| formula | system | theory | remark | ¹⁷O quadrupolar coupling constant C_Q [MHz] |
|---|---|---|---|---|
| underdense amorphous InGaZnO4 of density 5.53 g/cm³ | O atom (bonded to 1 In, 1 Ga and 2 Zn at 1.83 to 2.61 Å), defect-free, quenched sample 7 | LAK on r²SCAN geometries | such values missed their lab check; a learned potential made the glass | 2.68 |